First-principles data

Cu2U3Sb3 [No. 194] by r2SCAN meta-GGA -> calculated electronic band gap E_g with SOC included 0.00 eV
WV2Nb [No. 123] by r2SCAN meta-GGA -> calculated electronic band gap E_g with SOC included 0.00 eV
Sn3AuCa2 [No. 69] by r2SCAN meta-GGA -> calculated electronic band gap E_g with SOC included 0.00 eV
PtFe7N2 [No. 225] by r2SCAN meta-GGA -> calculated electronic band gap E_g with SOC included 0.00 eV
EuIrGeH [P4/nmm] by r2SCAN meta-GGA -> calculated electronic band gap E_g with SOC included 0.00 eV
LiPb2SbS4 [Imma] by r2SCAN meta-GGA -> calculated electronic band gap E_g with SOC included 0.29 eV
Pt9Cu2Ag [P4/mmm] by r2SCAN meta-GGA -> calculated electronic band gap E_g with SOC included 0.00 eV
BiZn12 [No. 139] by r2SCAN meta-GGA -> calculated electronic band gap E_g with SOC included 0.00 eV
PuHgI2 [No. 160] by r2SCAN+rVV10 -> calculated electronic band gap E_g with SOC included 0.00 eV
CuPtTa [No. 44] by r2SCAN meta-GGA -> calculated electronic band gap E_g with SOC included 0.00 eV
SnAu2Te2 [No. 166] by HSE06 hybrid DFT -> calculated electronic band gap E_g with SOC included 0.00 eV
K3Np3SnSe8 [R-3m] by r2SCAN+rVV10 -> calculated electronic band gap E_g with SOC included 0.00 eV
MnCu14Au [Amm2] by r2SCAN meta-GGA -> calculated electronic band gap E_g with SOC included 0.00 eV
Pd5IrSc6 [No. 65] by r2SCAN meta-GGA -> calculated electronic band gap E_g with SOC included 0.00 eV
ordered Hf0.5Zr0.5Fe [No. 225] by r2SCAN meta-GGA -> calculated electronic band gap E_g with SOC included 0.00 eV
Mg2Rh3Sn [Cmmm] by r2SCAN meta-GGA -> calculated electronic band gap E_g with SOC included 0.00 eV
Ir [No. 166] by r2SCAN meta-GGA -> calculated electronic band gap E_g with SOC included 0.00 eV [experiment: Ir (fcc, Fm-3m): band gap 0 eV (a metal, no gap)]
TlCdSb [No. 62] by HSE06 hybrid DFT -> calculated electronic band gap E_g with SOC included 0.00 eV
Pt5NiSc4 [No. 12] by r2SCAN meta-GGA -> calculated electronic band gap E_g with SOC included 0.00 eV
In3AuPd2Y3 [No. 189] by r2SCAN meta-GGA -> calculated electronic band gap E_g with SOC included 0.00 eV
AgSb5 [Cmmm] by r2SCAN+rVV10 -> calculated electronic band gap E_g with SOC included 0.00 eV
IrRhFe3 [No. 63] by r2SCAN meta-GGA -> calculated electronic band gap E_g with SOC included 0.00 eV
In4PdIrSr2 [No. 38] by r2SCAN meta-GGA -> calculated electronic band gap E_g with SOC included 0.00 eV
Ir2TiMg3 [No. 227] by r2SCAN meta-GGA -> calculated electronic band gap E_g with SOC included 0.00 eV